Ga4Au4Ba3 (space group Immm) | DFT (r2SCAN) | volume: 25.8 Å³/atom
Ag2BiInS4 (space group Pmn21) | r2SCAN+rVV10 | energy above hull: 76 meV/atom | cohesive energy: 3.35 eV/atom | density: 5.57 g/cm³ | formation energy with spin-orbit coupling: -0.331 eV/atom